DFT results

Calculations on AuRhTe2 (R-3m, No. 166) with MACE-MPA-0 (machine-learned potential) yield a lowest ω_opt(Γ) (< 0 if imaginary) of 45.61 cm-1. Calculations on PtZn2Ge (P6_3/mmc, No. 194) with PBEsol yield an atomic volume of 15.7 Å³ per atom. With AM05, we obtain for SrSe2 (C2/c) a calculated minimum direct energy gap of 0.668 eV. Calculations on ordered GaP0.4As0.2Sb0.4 (I-4m2, No. 119) with PET-MAD-S 1.6 (machine-learned potential) yield a modulus of rigidity (Hill average) of 38.65 GPa, a Young's modulus (Voigt–Reuss–Hill average) of 95.97 GPa, an elastic stiffness constant C11 of 120.1 GPa, an elastic stiffness constant C12 of 22.08 GPa, an elastic stiffness constant C13 of 43.63 GPa and an elastic stiffness constant C33 of 98.32 GPa.